First-principles data

We ran SevenNet-0 (machine-learned potential) on rhombohedral BaIn₂SnO₆ (space group R3̄) and found that its elastic constant C44 is 19.27 GPa, its Poisson's ratio (Hill average) is 0.308, its longitudinal speed of sound in a polycrystal is 4.742 km/s, its transverse speed of sound in a polycrystal is 2.498 km/s and its elastic Debye temperature is 320.8 K.

We ran PET-OMat-S (machine-learned potential) on tetragonal TiCo₄Ge₃ (space group I4/mmm) and found that its elastic constant C44 is 49.19 GPa, its Poisson's ratio (Hill average) is 0.386, its longitudinal speed of sound in a polycrystal is 5.008 km/s, its transverse speed of sound in a polycrystal is 2.156 km/s and its elastic Debye temperature is 312.9 K.